First-principles data

CrIn (space group P4/nmm) by hybrid DFT (HSE06) (remark: not the ground state; doubtful) → elastic tensor component C44 -543.4 GPa
Al5PdY (space group P4/mmm) by PET-OMAD-S (machine-learned potential) → elastic tensor component C44 54.52 GPa, Poisson's ratio (Hill) 0.251, vL (polycrystal) 6.064 km s⁻¹, shear sound speed (polycrystalline) 3.498 km s⁻¹, ΘD (elastic) 441.5 K
N2RuVZr (space group R3m) by PET-OMat-S (machine-learned potential) → elastic tensor component C44 22.04 GPa, Poisson's ratio (Hill) 0.412, vL (polycrystal) 5.750 km s⁻¹, shear sound speed (polycrystalline) 2.220 km s⁻¹, ΘD (elastic) 328.9 K
MnPd6Sc (space group P4/mmm) by PET-OMat-S (machine-learned potential) → elastic tensor component C44 81.84 GPa, Poisson's ratio (Hill) 0.331, vL (polycrystal) 4.585 km s⁻¹, shear sound speed (polycrystalline) 2.303 km s⁻¹, ΘD (elastic) 308.0 K
V2CrIr9 (space group P4/mmm) by MACE-MPA-0 (machine-learned potential) → elastic tensor component C44 252.8 GPa, Poisson's ratio (Hill) 0.233, vL (polycrystal) 5.906 km s⁻¹, shear sound speed (polycrystalline) 3.485 km s⁻¹, ΘD (elastic) 475.7 K
Mn3S2Te (space group P63mc) by SevenNet-l3i5 (machine-learned potential) → elastic tensor component C44 12.60 GPa, Poisson's ratio (Hill) 0.370, vL (polycrystal) 3.909 km s⁻¹, shear sound speed (polycrystalline) 1.775 km s⁻¹, ΘD (elastic) 204.3 K
Y3RuTl3Ge2 (space group P-62m) by PET-MAD-S 1.6 (machine-learned potential) → elastic tensor component C44 47.55 GPa, Poisson's ratio (Hill) 0.284, vL (polycrystal) 3.758 km s⁻¹, shear sound speed (polycrystalline) 2.064 km s⁻¹, ΘD (elastic) 241.0 K
Co2NiPdPt2 (space group P4mm) by EAM (force field) → elastic tensor component C44 92.10 GPa, Poisson's ratio (Hill) 0.364, vL (polycrystal) 4.476 km s⁻¹, shear sound speed (polycrystalline) 2.070 km s⁻¹, ΘD (elastic) 296.0 K
Hg6STe5 (space group P3m1) by DFT (PBEsol) → elastic tensor component C44 11.30 GPa, Poisson's ratio (Hill) 0.362, vL (polycrystal) 2.773 km s⁻¹, shear sound speed (polycrystalline) 1.288 km s⁻¹, ΘD (elastic) 134.5 K
As5Cu4Y2 (space group I4/mmm) by PET-OMAD-S (machine-learned potential) → elastic tensor component C44 44.94 GPa, Poisson's ratio (Hill) 0.300, vL (polycrystal) 4.660 km s⁻¹, shear sound speed (polycrystalline) 2.490 km s⁻¹, ΘD (elastic) 320.8 K
Pd2SbZr (space group P6_3/mmc), cell parameters taken from ZrNi2Sb by PET-OMat-S (machine-learned potential) → elastic tensor component C44 89.12 GPa, Poisson's ratio (Hill) 0.399, vL (polycrystal) 5.910 km s⁻¹, shear sound speed (polycrystalline) 2.418 km s⁻¹, ΘD (elastic) 322.9 K
CoNiRe6 (space group P-6m2) by MACE-MPA-0 (machine-learned potential) → elastic tensor component C44 94.36 GPa, Poisson's ratio (Hill) 0.345, vL (polycrystal) 5.130 km s⁻¹, shear sound speed (polycrystalline) 2.494 km s⁻¹, ΘD (elastic) 345.6 K
HgMn3S2Te2 (space group R3m) by MACE-MPA-0 (machine-learned potential) → elastic tensor component C44 11.81 GPa, Poisson's ratio (Hill) 0.318, vL (polycrystal) 3.314 km s⁻¹, shear sound speed (polycrystalline) 1.711 km s⁻¹, ΘD (elastic) 186.9 K
Cu8Ru (space group I4/mmm) by MACE-MPA-0 (machine-learned potential) → elastic tensor component C44 88.75 GPa, Poisson's ratio (Hill) 0.339, vL (polycrystal) 4.847 km s⁻¹, shear sound speed (polycrystalline) 2.394 km s⁻¹, ΘD (elastic) 346.6 K
Al2Pd (space group Fm-3m) by DFT (PBEsol) → elastic tensor component C44 40.43 GPa, Poisson's ratio (Hill) 0.361, vL (polycrystal) 5.684 km s⁻¹, shear sound speed (polycrystalline) 2.652 km s⁻¹, ΘD (elastic) 345.2 K
Co5IrNi4 (space group P3m1) by MACE-MPA-0 (machine-learned potential) → elastic tensor component C44 72.96 GPa, Poisson's ratio (Hill) 0.309, vL (polycrystal) 5.701 km s⁻¹, shear sound speed (polycrystalline) 2.999 km s⁻¹, ΘD (elastic) 442.5 K